Relaxed structures from a DFT study of an O vacancy near the interface of Al2O3 on As-terminated GaAs(001)

They can include metastable forms and reference structures, such as a clean host or a free molecule. Learned potentials proposed many of the starting structures, and made any amorphous part.

A periodic cell (Al56As56Ga48H4O77, charge +2), relaxed in HSE06:
241
Lattice="11.3358 0 0 0 11.3358 0 -0.0883 -0.3394 31.3893" pbc="T T T"
As 9.62 3.459 0.026
As 1.101 6.491 0.246
As 3.613 3.49 0.26
As 7.562 7.348 0.291
As 0.863 0.403 0.381
H 0.04 5.44 0.524
As 10.353 10.025 0.565
As 4.859 10.156 0.739
As 6.563 0.573 0.908
Ga 8.595 5.301 1.374
Ga 11.168 2.543 1.619
Ga 5.388 2.675 1.737
Ga 2.712 5.27 1.672
Ga 0.053 8.061 1.792
Ga 5.905 8.182 1.87
Ga 2.759 11.024 1.882
Ga 8.584 10.941 2.074
As 7.08 3.988 2.966
As 4.242 6.741 3.022
As 1.325 3.861 3.14
As 9.848 6.686 3.1
As 1.445 9.485 3.231
As 4.131 1.173 3.265
As 9.945 1.172 3.276
As 7.147 9.544 3.441
Ga 8.413 2.59 4.545
Ga 5.656 5.334 4.471
Ga 11.275 5.305 4.541
Ga 2.878 8.078 4.595
Ga 0.007 10.977 4.612
Ga 5.606 11.048 4.641
Ga 2.718 2.55 4.668
Ga 8.557 8.049 4.7
As 7.053 1.137 5.993
As 9.854 3.939 6.006
As 4.232 3.963 5.976
As 1.399 6.696 5.975
As 7.029 6.69 6.023
As 4.216 9.573 6.014
As 9.943 9.555 6.038
As 1.374 1.065 6.06
Ga 5.628 2.537 7.403
Ga 11.265 2.496 7.418
Ga 2.811 5.335 7.426
Ga 0.029 8.133 7.421
Ga 5.647 8.169 7.415
Ga 8.477 11.01 7.383
Ga 8.456 5.317 7.453
Ga 2.808 10.986 7.452
As 4.238 1.101 8.829
As 9.865 1.078 8.842
As 1.373 3.909 8.827
As 9.902 6.747 8.83
As 4.216 6.773 8.841
As 7.062 9.602 8.818
As 7.039 3.908 8.865
As 1.403 9.554 8.863
Ga 2.806 2.508 10.234
Ga 5.635 5.363 10.239
Ga 8.488 8.183 10.216
Ga 5.66 11.033 10.243
Ga 11.281 10.967 10.225
Ga 8.456 2.49 10.266
Ga 11.291 5.315 10.254
Ga 2.822 8.168 10.294
As 1.383 1.044 11.601
As 7.083 6.771 11.645
As 7.072 1.081 11.721
As 9.849 3.92 11.692
As 4.215 3.963 11.651
As 1.378 6.728 11.68
As 4.255 9.623 11.678
As 9.861 9.577 11.687
Ga 11.286 2.425 12.987
Ga 5.665 2.587 13.043
Ga 5.711 8.213 13.044
Ga 2.794 5.332 13.111
Ga 8.439 5.367 13.121
Ga 11.267 8.126 13.063
Ga 2.794 11.023 13.062
Ga 8.477 10.985 13.153
As 4.167 1.24 14.407
As 1.351 3.799 14.406
As 1.346 9.563 14.441
As 9.944 1.063 14.523
As 4.267 6.853 14.453
As 6.983 4.008 14.573
As 9.902 6.727 14.575
As 7.069 9.547 14.624
Ga 5.504 11.098 15.736
Ga 8.618 2.672 15.816
Ga 11.239 5.094 15.859
Ga 2.796 8.213 15.858
Ga 2.772 2.554 15.977
Ga 5.445 5.383 15.996
Ga 0.047 10.972 15.959
Ga 8.59 8.144 16.096
As 7.179 1.043 17.004
As 1.918 6.116 16.977
As 3.655 10.236 17.167
As 1.835 0.661 17.41
As 10.111 3.634 17.432
As 3.675 4.407 17.425
As 7.003 6.736 17.499
As 10.316 9.367 17.513
Al 8.355 10.521 18.032
H 6.447 1.724 18.143
H 1.452 6.398 18.386
Al 8.611 5.187 18.522
O 7.419 10.086 19.401
Al 4.166 10.246 19.52
O 9.576 6.1 19.653
Al 6.451 7.579 19.725
O 8.199 4.177 20.032
O 5.031 8.775 20.112
O 2.369 10.378 20.112
O 5.198 0.305 20.165
O 2.471 7.513 20.219
O 2.774 2.152 20.272
Al 1.62 0.763 20.384
O 0.306 1.996 20.444
O 5.468 3.272 20.421
O 0.076 7.622 20.385
Al 1.347 8.869 20.39
Al 7.006 -0.051 20.537
O 8.078 1.404 20.488
O 5.264 6.273 20.524
Al 4.437 1.856 20.626
O 0.29 4.684 20.604
Al 1.285 6.168 20.736
Al 7.229 2.981 20.765
Al 9.825 4.695 20.842
O 2.774 4.842 20.842
Al 4.065 7.495 20.834
Al 1.533 3.427 20.934
Al 9.677 7.342 20.91
O 7.786 7.786 20.859
Al 9.991 1.554 20.998
Al 4.547 4.74 21.116
O 10.4 0.006 21.607
O 9.668 3.095 21.902
O 1.138 9.18 22.145
O 1.824 0.708 22.243
O 9.644 5.916 22.157
O 9.649 8.759 22.157
Al 7.882 8.892 22.227
O 7.349 10.631 22.174
O 4.435 1.689 22.38
O 3.771 7.701 22.549
Al 10.904 9.962 22.477
O 7.033 2.837 22.552
O 1.28 6.434 22.553
O 4.835 4.476 22.847
O 1.423 3.458 22.89
O 4.182 10.257 22.929
Al 3.417 0.401 23.047
Al 2.059 7.934 23.042
Al 8.623 2.94 23.317
Al 5.453 2.702 23.39
O 6.607 8.396 23.362
Al 4.876 8.807 23.399
Al 1.329 1.814 23.59
Al 1.297 5.085 23.692
Al 7.552 0.077 23.786
O 8.816 1.324 23.947
Al 9.524 5.83 23.895
O 11.169 10.389 24.192
O 8.501 4.349 24.348
O 6.111 0.848 24.381
O 8.811 7.331 24.433
O 2.721 1.119 24.505
Al 4.56 5.002 24.607
O 2.755 5.585 24.595
O 8.682 10.297 24.649
O -0.033 1.709 24.681
O 11.087 5.316 24.653
O 2.014 8.519 24.681
Al 10.032 0.333 24.842
O 4.981 3.276 24.948
O 6.266 5.849 25.045
Al 6.578 7.589 25.002
O 4.846 8.221 25.06
Al 9.091 8.738 25.427
Al 0.745 9.532 25.423
Al 7.499 4.781 25.818
Al 3.398 9.026 25.896
O 4.236 10.593 25.935
Al 5.632 0.332 26.015
Al 2.872 0.55 26.198
O 7.545 8.403 26.321
O 10.718 8.746 26.314
Al 2.723 5.997 26.403
O 1.908 10.341 26.402
Al 0.014 1.96 26.499
O 4.132 4.985 26.476
Al 10.817 5.085 26.5
O 10.285 0.49 26.61
O 8.961 5.557 26.572
Al 4.739 3.344 26.736
O 4.478 1.489 26.839
O 1.744 1.862 26.843
O 7.008 0.006 26.946
O 10.596 3.434 26.97
O 6.551 3.768 26.97
O 1.129 5.582 26.961
O 3.115 7.657 26.99
Al 7.698 8.345 28.06
Al 11.106 8.654 28.161
Al 10.334 0.279 28.398
O 3.751 3.115 28.426
Al 8.813 5.593 28.359
O 7.415 6.675 28.503
Al 1.792 2.359 28.596
O 10.537 5.489 28.611
O 9.391 8.578 28.64
Al 6.941 0.088 28.668
O 11.231 1.75 28.699
O 1.03 7.588 28.704
O 0.208 10.307 28.691
Al 4.456 1.355 28.764
Al 6.807 3.527 28.753
Al 2.953 7.671 28.79
O 8.474 3.972 28.867
Al 1.038 5.714 28.91
O 5.139 -0.287 28.974
O 6.233 1.885 28.998
O 2.68 0.855 29.075
Al 10.553 3.513 29.079
O 1.064 3.874 29.14
O 2.909 5.861 29.059
O 8.789 -0.037 29.169
O 4.838 7.749 29.296
O 7.086 9.496 29.25
O 5.659 4.818 29.406
O 2.947 9.394 29.384
Al 3.9 4.458 29.643
Al 1.769 10.718 29.591
Al 4.768 9.507 29.748
Al 6.101 6.528 29.764
Al 8.765 9.668 30.028
H 6.84 0.407 30.839

A periodic cell (Al56As56Ga48H4O77, charge +1, net moment 1 μB), relaxed in HSE06:
241
Lattice="11.3358 0 0 0 11.3358 0 -0.0883 -0.3394 31.3893" pbc="T T T"
As 9.633 3.462 0.022
As 3.619 3.511 0.264
As 1.112 6.502 0.252
As 7.548 7.325 0.303
As 0.867 0.392 0.385
H 0.051 5.448 0.523
As 10.348 10.021 0.566
As 4.861 10.144 0.743
As 6.561 0.569 0.918
Ga 8.592 5.287 1.374
Ga 11.176 2.533 1.611
Ga 5.387 2.676 1.738
Ga 2.715 5.274 1.682
Ga 0.055 8.055 1.799
Ga 5.906 8.17 1.879
Ga 2.764 11.014 1.884
Ga 8.585 10.937 2.079
As 7.088 3.973 2.979
As 4.247 6.734 3.042
As 1.332 3.851 3.147
As 9.85 6.674 3.107
As 1.452 9.477 3.241
As 4.136 1.164 3.272
As 9.955 1.164 3.281
As 7.154 9.534 3.449
Ga 5.667 5.322 4.483
Ga 11.282 5.293 4.548
Ga 8.426 2.576 4.556
Ga 2.886 8.071 4.609
Ga 0.018 10.969 4.62
Ga 5.616 11.038 4.649
Ga 2.726 2.541 4.676
Ga 8.566 8.038 4.708
As 7.07 1.12 6.005
As 4.247 3.947 5.988
As 9.868 3.923 6.02
As 1.411 6.68 5.987
As 7.045 6.675 6.037
As 9.96 9.539 6.047
As 4.232 9.559 6.03
As 1.389 1.051 6.074
Ga 5.648 2.52 7.415
Ga 11.282 2.482 7.434
Ga 2.828 5.319 7.439
Ga 0.046 8.117 7.434
Ga 5.665 8.153 7.433
Ga 8.497 10.992 7.397
Ga 8.472 5.301 7.47
Ga 2.825 10.972 7.469
As 4.264 1.083 8.844
As 1.397 3.891 8.843
As 9.926 6.727 8.847
As 7.091 9.581 8.835
As 9.888 1.056 8.858
As 7.06 3.886 8.882
As 4.237 6.751 8.858
As 1.423 9.533 8.879
Ga 8.518 8.161 10.24
Ga -0.029 10.946 10.248
Ga 2.835 2.49 10.251
Ga 8.48 2.466 10.286
Ga -0.019 5.295 10.276
Ga 5.655 5.337 10.261
Ga 2.844 8.147 10.314
Ga 5.693 11.014 10.259
As 1.425 1.018 11.615
As 7.101 1.057 11.745
As 4.238 3.937 11.68
As 9.883 3.887 11.707
As 1.404 6.704 11.704
As 7.112 6.739 11.658
As 4.291 9.599 11.686
As 9.895 9.554 11.714
Ga -0.005 2.396 13.006
Ga 5.69 2.556 13.076
Ga 2.815 5.307 13.146
Ga 8.468 5.33 13.136
Ga -0.028 8.107 13.101
Ga 5.743 8.184 13.056
Ga 2.847 11.004 13.081
Ga 8.509 10.959 13.185
As 1.378 3.765 14.444
As 10.006 1.025 14.54
As 4.205 1.206 14.456
As 4.299 6.833 14.468
As 1.422 9.542 14.462
As 7.016 3.973 14.593
As 9.924 6.694 14.581
As 7.086 9.517 14.636
Ga 8.66 2.623 15.824
Ga 5.521 11.045 15.798
Ga 11.248 5.067 15.887
Ga 2.855 8.197 15.911
Ga 2.804 2.523 16.031
Ga 5.475 5.362 16.01
Ga 0.123 10.935 15.988
Ga 8.61 8.112 16.101
As 7.278 0.949 16.997
As 1.942 6.098 16.98
As 3.698 10.195 17.303
As 3.703 4.4 17.445
As 1.885 0.615 17.488
As 10.104 3.625 17.459
As 6.995 6.734 17.503
As 10.436 9.25 17.469
H 6.606 1.669 18.138
Al 8.556 10.488 18.057
H 1.506 6.387 18.391
Al 8.558 5.153 18.542
O 7.792 10.114 19.526
Al 4.552 10.42 19.6
O 9.476 6.102 19.662
Al 6.412 7.463 19.775
O 5.662 0.451 20.074
O 8.12 4.194 20.055
O 5.108 8.784 20.133
O 2.359 7.651 20.167
Al 1.033 8.885 20.169
O 2.765 2.444 20.329
O 3.307 0.009 20.444
Al 1.731 0.944 20.364
O 0.303 2.074 20.419
O 5.383 3.216 20.412
O -0.046 7.535 20.411
O 8.235 1.536 20.468
O 5.165 6.258 20.455
Al 7.317 0.037 20.564
Al 4.36 1.676 20.592
O 0.225 4.755 20.634
Al 7.138 2.97 20.738
Al 3.976 7.532 20.733
Al 1.227 6.24 20.77
Al 9.763 4.724 20.876
O 2.697 5.019 20.859
Al 9.583 7.335 20.936
O 7.727 7.756 20.899
Al 10.03 1.663 21.037
Al 1.492 3.545 20.963
Al 4.454 4.693 21.064
O 10.239 0.148 21.781
O 9.687 3.183 21.965
O 1.109 9.3 21.975
O 9.621 8.81 22.123
O 1.688 0.802 22.236
O 9.564 5.948 22.179
Al 7.855 8.947 22.199
O 7.385 10.688 22.208
O 4.427 1.61 22.364
Al 10.88 10.048 22.422
O 7.002 2.814 22.536
O 3.746 7.715 22.461
O 1.228 6.555 22.575
O 4.774 4.452 22.806
Al 3.3 0.367 22.912
O 1.397 3.553 22.91
Al 2.042 8.089 22.915
O 3.992 10.193 23.12
Al 5.4 2.674 23.346
Al 8.582 2.964 23.317
O 6.587 8.446 23.344
Al 4.842 8.778 23.37
Al 1.318 1.895 23.591
Al 1.273 5.187 23.683
Al 7.555 0.114 23.82
Al 9.476 5.855 23.909
O 8.779 1.387 24.027
O 11.161 10.402 24.162
O 6.093 0.83 24.4
O 8.465 4.373 24.352
O 8.742 7.352 24.448
O 2.704 1.127 24.454
Al 4.54 5.002 24.563
O 2.749 5.602 24.583
O 1.99 8.539 24.61
O -0.042 1.756 24.68
O 11.053 5.372 24.659
O 8.685 10.333 24.675
Al 10.04 0.365 24.811
O 4.988 3.286 24.919
O 6.245 5.86 25.024
Al 6.588 7.601 24.97
O 4.832 8.191 25.033
Al 9.07 8.77 25.424
Al 0.732 9.535 25.374
Al 7.468 4.794 25.807
Al 3.386 9.029 25.828
Al 5.618 0.318 26.017
O 4.225 10.582 26.002
Al 2.858 0.546 26.136
O 7.524 8.427 26.325
O 10.709 8.752 26.293
Al 2.717 6.01 26.368
O 1.878 10.351 26.361
Al 0.017 1.982 26.476
O 4.112 4.98 26.461
Al 10.804 5.103 26.484
O 10.293 0.514 26.598
O 8.942 5.559 26.575
Al 4.731 3.346 26.699
O 4.473 1.501 26.827
O 1.744 1.864 26.831
O 6.992 0.009 26.963
O 10.606 3.453 26.987
O 6.534 3.78 26.967
O 1.121 5.595 26.95
O 3.089 7.675 26.958
Al 7.692 8.367 28.056
Al 11.107 8.674 28.126
Al 10.339 0.303 28.373
O 3.736 3.12 28.424
Al 8.805 5.599 28.358
O 7.42 6.697 28.517
Al 1.8 2.372 28.576
O 10.53 5.499 28.618
O 9.395 8.601 28.624
Al 6.935 0.105 28.677
Al 4.447 1.361 28.738
O 11.239 1.764 28.712
Al 6.79 3.539 28.743
O 1.02 7.602 28.692
O 0.202 10.322 28.684
Al 2.944 7.689 28.756
O 8.457 3.985 28.878
Al 1.036 5.727 28.879
O 5.137 -0.272 28.999
O 6.223 1.898 29.002
O 2.675 0.87 29.086
Al 10.567 3.525 29.057
O 1.074 3.891 29.133
O 2.903 5.883 29.054
O 8.799 -0.008 29.164
O 4.837 7.766 29.28
O 7.101 9.514 29.266
O 5.645 4.834 29.397
O 2.937 9.403 29.382
Al 3.887 4.471 29.625
Al 1.763 10.733 29.574
Al 4.751 9.518 29.744
Al 6.092 6.539 29.756
Al 8.79 9.699 30
H 6.847 0.403 30.853

A periodic cell (Al56As56Ga48H4O77, charge +1, net moment 1 μB), relaxed in HSE06:
241
Lattice="11.3358 0 0 0 11.3358 0 -0.0883 -0.3394 31.3893" pbc="T T T"
As 9.617 3.448 0.025
As 3.613 3.486 0.262
As 1.098 6.481 0.254
As 7.555 7.326 0.296
As 0.863 0.392 0.376
H 0.038 5.431 0.533
As 10.345 10.021 0.558
As 4.86 10.147 0.737
As 6.562 0.567 0.906
Ga 8.587 5.283 1.37
Ga 11.166 2.528 1.611
Ga 5.385 2.667 1.734
Ga 2.71 5.26 1.674
Ga 0.045 8.052 1.787
Ga 5.901 8.168 1.866
Ga 2.757 11.013 1.873
Ga 8.58 10.932 2.07
As 7.077 3.973 2.968
As 4.238 6.731 3.024
As 1.322 3.846 3.137
As 9.842 6.673 3.096
As 1.442 9.475 3.225
As 4.128 1.16 3.26
As 9.944 1.16 3.273
As 7.145 9.532 3.436
Ga 8.412 2.576 4.543
Ga 5.654 5.321 4.469
Ga 11.272 5.292 4.534
Ga 2.874 8.067 4.591
Ga 0.006 10.964 4.606
Ga 5.604 11.035 4.635
Ga 2.716 2.536 4.662
Ga 8.554 8.036 4.694
As 7.052 1.122 5.988
As 4.23 3.949 5.97
As 9.852 3.926 6
As 1.396 6.682 5.968
As 7.028 6.677 6.018
As 9.942 9.54 6.03
As 4.215 9.56 6.008
As 1.373 1.05 6.054
Ga 5.627 2.522 7.396
Ga 11.265 2.482 7.411
Ga 2.81 5.321 7.42
Ga 8.455 5.304 7.448
Ga 0.027 8.119 7.414
Ga 5.646 8.156 7.41
Ga 2.807 10.973 7.448
Ga 8.477 10.995 7.377
As 4.238 1.087 8.821
As 9.866 1.062 8.832
As 1.375 3.893 8.818
As 9.904 6.732 8.823
As 4.215 6.759 8.831
As 7.064 9.587 8.81
As 7.038 3.894 8.855
As 1.4 9.539 8.853
Ga 2.808 2.494 10.23
Ga 5.634 5.349 10.23
Ga 11.293 5.298 10.248
Ga 8.491 8.169 10.212
Ga 5.662 11.018 10.237
Ga 11.283 10.954 10.221
Ga 8.457 2.474 10.256
Ga 2.818 8.152 10.285
As 1.386 1.031 11.593
As 4.216 3.95 11.641
As 7.085 6.753 11.63
As 7.076 1.067 11.707
As 9.85 3.901 11.677
As 1.38 6.708 11.67
As 4.251 9.607 11.659
As 9.867 9.563 11.678
Ga 11.288 2.412 12.982
Ga 5.67 2.574 13.033
Ga 5.706 8.197 13.023
Ga 2.796 5.315 13.111
Ga 8.442 5.348 13.109
Ga 11.271 8.106 13.058
Ga 2.799 11.007 13.057
Ga 8.482 10.973 13.146
As 4.175 1.229 14.389
As 1.348 3.787 14.402
As 4.277 6.835 14.44
As 1.36 9.537 14.425
As 9.955 1.044 14.514
As 6.988 3.993 14.562
As 9.893 6.711 14.557
As 7.057 9.532 14.586
Ga 5.508 11.082 15.719
Ga 8.628 2.658 15.808
Ga 11.236 5.092 15.857
Ga 2.821 8.205 15.856
Ga 2.763 2.521 15.97
Ga 5.453 5.37 15.997
Ga 0.057 10.936 15.95
Ga 8.573 8.148 16.063
As 7.198 1.017 16.982
As 1.925 6.113 16.963
As 3.689 10.215 17.166
As 1.851 0.618 17.393
As 10.109 3.635 17.427
As 3.67 4.388 17.403
As 7 6.73 17.493
As 10.303 9.307 17.461
Al 8.409 10.53 18.042
H 6.469 1.708 18.115
H 1.495 6.423 18.375
Al 8.613 5.192 18.529
O 7.527 10.159 19.453
Al 4.263 10.258 19.531
O 9.566 6.122 19.649
Al 6.446 7.512 19.755
O 8.181 4.21 20.046
O 5.262 0.353 20.14
O 5.092 8.764 20.104
O 2.441 7.574 20.229
O 2.602 10.402 20.195
O 2.724 2.112 20.262
Al 1.582 0.658 20.382
O 5.441 3.279 20.429
O 0.08 7.618 20.413
Al 1.289 8.997 20.395
O 8.104 1.464 20.527
O 0.257 1.938 20.499
O 5.23 6.272 20.522
Al 7.04 0.016 20.556
Al 4.402 1.856 20.614
O 0.277 4.685 20.604
Al 1.266 6.205 20.736
Al 7.208 3.018 20.789
O 2.755 4.832 20.822
Al 4.042 7.533 20.815
Al 1.51 3.407 20.918
Al 9.814 4.736 20.863
Al 9.69 7.39 20.896
O 7.787 7.799 20.857
Al 9.969 1.6 21.146
Al 4.514 4.743 21.13
O 9.64 3.177 21.965
O 9.654 8.861 22.085
O 10.206 0.258 22.191
O 9.648 5.976 22.156
Al 7.887 8.958 22.192
O 1.164 9.191 22.199
O 7.318 10.687 22.192
O 1.795 0.666 22.252
O 4.399 1.682 22.368
O 3.792 7.698 22.546
Al 10.943 10.044 22.46
O 7.005 2.857 22.573
O 1.298 6.43 22.558
O 1.427 3.45 22.874
O 4.814 4.477 22.855
Al 3.394 0.372 23.028
Al 2.076 7.937 23.039
O 4.207 10.254 22.98
O 6.634 8.408 23.342
Al 5.429 2.654 23.412
Al 8.583 2.988 23.366
Al 4.901 8.795 23.395
Al 1.323 1.802 23.556
Al 1.304 5.075 23.674
Al 7.543 0.137 23.802
Al 9.531 5.867 23.886
O 8.716 1.437 24.129
O 11.182 10.33 24.232
O 6.061 0.881 24.366
O 8.489 4.418 24.356
O 8.822 7.363 24.438
O 2.711 1.107 24.494
O -0.034 1.732 24.642
Al 4.562 5.008 24.602
O 11.09 5.318 24.644
O 2.75 5.568 24.601
O 8.675 10.329 24.618
Al 10.049 0.351 24.722
O 2.045 8.484 24.703
O 4.965 3.284 24.955
Al 6.627 7.604 24.981
O 6.268 5.869 25.055
O 4.882 8.224 25.063
Al 9.117 8.789 25.407
Al 0.767 9.498 25.437
Al 7.499 4.811 25.829
Al 3.424 9.011 25.889
O 4.233 10.591 25.948
Al 5.611 0.344 25.999
Al 2.857 0.536 26.183
O 7.576 8.428 26.318
O 10.728 8.726 26.333
Al 0.004 1.963 26.438
Al 2.717 6.001 26.391
O 1.914 10.324 26.421
O 4.13 4.996 26.488
Al 10.819 5.083 26.475
O 10.297 0.493 26.557
O 8.975 5.566 26.591
Al 4.731 3.353 26.734
O 4.464 1.494 26.836
O 1.726 1.85 26.833
O 6.987 0.015 26.926
O 10.612 3.436 26.969
O 6.549 3.782 26.969
O 1.121 5.591 26.968
O 3.128 7.65 26.999
Al 7.713 8.346 28.051
Al 11.11 8.649 28.158
Al 10.334 0.284 28.334
O 3.752 3.115 28.426
Al 8.823 5.593 28.373
O 7.42 6.678 28.506
Al 6.936 0.092 28.645
Al 1.76 2.342 28.58
Al 4.448 1.357 28.747
O 11.221 1.745 28.713
Al 6.804 3.528 28.744
O 10.538 5.477 28.653
O 1.032 7.586 28.717
O 9.4 8.571 28.653
O 0.198 10.309 28.685
Al 2.952 7.667 28.791
O 8.473 3.969 28.87
Al 1.037 5.708 28.908
O 5.137 -0.284 28.977
O 6.231 1.885 28.99
O 8.793 -0.026 29.13
O 2.671 0.856 29.073
Al 10.555 3.51 29.069
O 1.068 3.867 29.141
O 2.905 5.861 29.081
O 7.098 9.502 29.24
O 4.839 7.751 29.302
O 5.657 4.817 29.408
O 2.943 9.393 29.389
Al 3.897 4.453 29.639
Al 1.761 10.716 29.572
Al 4.761 9.51 29.743
Al 6.1 6.527 29.758
Al 8.781 9.695 29.997
H 6.843 0.399 30.838

A periodic cell (Al56As56Ga48H4O77), relaxed in HSE06:
241
Lattice="11.3358 0 0 0 11.3358 0 -0.0883 -0.3394 31.3893" pbc="T T T"
As 9.636 3.46 0.017
As 3.619 3.514 0.266
As 1.111 6.503 0.256
As 7.548 7.318 0.301
As 0.873 0.398 0.372
H 0.049 5.453 0.535
As 10.348 10.032 0.556
As 4.869 10.152 0.733
As 6.566 0.579 0.907
Ga 8.592 5.284 1.364
Ga 11.181 2.533 1.601
Ga 5.388 2.681 1.73
Ga 2.717 5.279 1.678
Ga 0.053 8.062 1.791
Ga 5.908 8.174 1.868
Ga 2.767 11.019 1.869
Ga 8.587 10.946 2.069
As 7.088 3.977 2.973
As 4.248 6.742 3.035
As 1.332 3.855 3.139
As 9.848 6.679 3.097
As 1.453 9.485 3.23
As 4.138 1.168 3.261
As 9.957 1.17 3.273
As 7.155 9.541 3.436
Ga 8.427 2.582 4.546
Ga 5.668 5.329 4.472
Ga 11.282 5.3 4.536
Ga 2.885 8.078 4.599
Ga 0.019 10.975 4.609
Ga 5.617 11.044 4.637
Ga 2.727 2.546 4.663
Ga 8.565 8.043 4.695
As 7.07 1.126 5.992
As 9.868 3.931 6.008
As 4.246 3.954 5.973
As 1.41 6.687 5.974
As 7.044 6.683 6.024
As 9.959 9.545 6.031
As 4.231 9.567 6.017
As 1.39 1.057 6.059
Ga 5.646 2.528 7.4
Ga 11.284 2.489 7.42
Ga 2.827 5.326 7.424
Ga 0.043 8.125 7.42
Ga 5.664 8.16 7.42
Ga 8.497 10.998 7.382
Ga 8.471 5.31 7.457
Ga 2.825 10.981 7.457
As 4.262 1.093 8.828
As 9.889 1.062 8.838
As 1.397 3.898 8.826
As 9.924 6.736 8.831
As 4.234 6.759 8.839
As 7.091 9.588 8.818
As 7.057 3.896 8.862
As 1.418 9.543 8.86
Ga 2.834 2.5 10.241
Ga 5.652 5.346 10.245
Ga 8.517 8.17 10.229
Ga -0.029 10.957 10.238
Ga 5.691 11.023 10.243
Ga 8.48 2.473 10.261
Ga -0.02 5.303 10.259
Ga 2.837 8.155 10.293
As 1.423 1.031 11.602
As 7.108 6.748 11.638
As 7.105 1.067 11.716
As 4.237 3.948 11.662
As 9.877 3.895 11.678
As 1.404 6.712 11.681
As 4.28 9.608 11.655
As 9.894 9.563 11.697
Ga -0.012 2.414 12.989
Ga 5.728 8.196 13.028
Ga 5.696 2.564 13.054
Ga 2.815 5.321 13.134
Ga 8.466 5.334 13.114
Ga -0.03 8.111 13.085
Ga 2.848 11.012 13.067
Ga 8.506 10.973 13.168
As 4.216 1.218 14.422
As 1.369 3.788 14.421
As 1.423 9.545 14.436
As 10.005 1.038 14.516
As 9.91 6.701 14.55
As 4.3 6.846 14.45
As 7.013 3.984 14.574
As 7.06 9.534 14.592
Ga 8.661 2.635 15.809
Ga 5.518 11.061 15.789
Ga 11.241 5.093 15.876
Ga 2.862 8.217 15.901
Ga 2.789 2.515 15.989
Ga 5.474 5.378 16.007
Ga 8.584 8.146 16.046
Ga 0.12 10.936 15.966
As 7.284 0.96 16.987
As 1.943 6.121 16.963
As 3.697 10.219 17.29
As 1.889 0.643 17.434
As 10.102 3.644 17.441
As 3.691 4.399 17.407
As 10.385 9.228 17.387
As 6.996 6.75 17.493
H 6.602 1.69 18.115
Al 8.578 10.513 18.061
H 1.54 6.439 18.379
Al 8.562 5.173 18.545
O 7.845 10.167 19.55
Al 4.536 10.415 19.615
O 9.485 6.123 19.66
Al 6.412 7.459 19.786
O 5.644 0.473 20.024
O 8.109 4.211 20.055
O 5.122 8.79 20.14
O 2.363 7.693 20.213
O 2.674 2.321 20.278
Al 1.048 9.045 20.283
Al 1.615 0.727 20.372
O 5.354 3.218 20.41
O -0.016 7.596 20.407
O 8.229 1.55 20.525
O 0.232 1.997 20.463
O 5.159 6.266 20.464
O 3.34 -0.043 20.562
Al 7.279 0.07 20.561
Al 4.305 1.671 20.579
O 0.221 4.744 20.61
Al 1.225 6.26 20.743
Al 7.117 2.993 20.753
O 2.688 4.969 20.809
Al 3.978 7.551 20.758
Al 1.463 3.481 20.908
Al 9.763 4.749 20.883
Al 9.618 7.389 20.913
O 7.739 7.788 20.885
Al 4.439 4.697 21.072
Al 9.999 1.664 21.174
O 9.656 3.234 22.008
O 9.631 8.891 22.08
O 1.128 9.234 22.145
O 10.161 0.3 22.221
O 9.584 5.998 22.167
Al 7.866 8.993 22.18
O 7.342 10.723 22.206
O 1.641 0.717 22.254
O 4.391 1.621 22.351
O 6.975 2.839 22.549
O 3.775 7.688 22.5
Al 10.929 10.096 22.451
O 1.248 6.497 22.563
Al 3.292 0.313 22.83
O 4.762 4.463 22.81
O 1.409 3.511 22.876
Al 2.061 8.007 22.981
O 4.041 10.189 23.172
O 6.618 8.445 23.339
Al 5.383 2.625 23.371
Al 8.544 3.006 23.35
Al 4.871 8.765 23.386
Al 1.334 1.86 23.561
Al 1.283 5.13 23.653
Al 7.546 0.163 23.816
Al 9.496 5.881 23.89
O 8.702 1.475 24.15
O 11.167 10.347 24.223
O 6.059 0.873 24.376
O 2.719 1.096 24.423
O 8.461 4.43 24.354
O 8.778 7.375 24.453
O -0.036 1.773 24.638
Al 4.544 5.008 24.551
O 11.064 5.35 24.64
O 2.74 5.581 24.578
O 8.673 10.358 24.633
Al 10.053 0.387 24.69
O 2.022 8.469 24.68
O 4.975 3.296 24.923
O 6.255 5.877 25.035
Al 6.63 7.613 24.968
O 4.873 8.194 25.056
Al 9.103 8.815 25.401
Al 0.759 9.498 25.403
Al 7.476 4.819 25.816
Al 3.418 9.019 25.844
Al 5.609 0.337 25.994
O 4.239 10.581 26.015
Al 2.858 0.533 26.104
O 7.563 8.447 26.322
O 10.72 8.735 26.319
Al 0.014 1.98 26.417
Al 2.71 6.02 26.352
O 1.9 10.335 26.38
O 10.301 0.521 26.546
O 4.109 4.996 26.466
Al 10.812 5.095 26.451
O 8.965 5.563 26.592
Al 4.726 3.36 26.695
O 4.469 1.511 26.816
O 1.737 1.852 26.809
O 6.987 0.027 26.934
O 10.629 3.452 26.981
O 6.535 3.795 26.963
O 1.114 5.61 26.952
O 3.115 7.665 26.98
Al 7.716 8.363 28.05
Al 11.113 8.667 28.133
Al 10.343 0.309 28.314
O 3.74 3.121 28.418
Al 8.821 5.593 28.37
O 7.43 6.695 28.517
Al 6.938 0.109 28.645
Al 1.785 2.358 28.551
O 9.408 8.592 28.646
Al 4.447 1.36 28.714
O 11.24 1.757 28.718
Al 6.791 3.54 28.731
O 10.536 5.48 28.666
O 1.026 7.599 28.707
O 0.199 10.325 28.674
Al 2.948 7.683 28.766
O 8.456 3.979 28.878
Al 1.038 5.721 28.877
O 5.143 -0.272 28.988
O 6.224 1.898 28.99
Al 10.582 3.52 29.049
O 8.806 0.002 29.126
O 2.676 0.871 29.076
O 1.089 3.882 29.127
O 2.902 5.88 29.078
O 7.115 9.521 29.249
O 4.843 7.766 29.292
O 5.646 4.832 29.399
O 2.939 9.403 29.385
Al 3.887 4.466 29.619
Al 1.762 10.734 29.551
Al 4.753 9.522 29.734
Al 6.098 6.537 29.75
Al 8.803 9.725 29.978
H 6.851 0.411 30.842
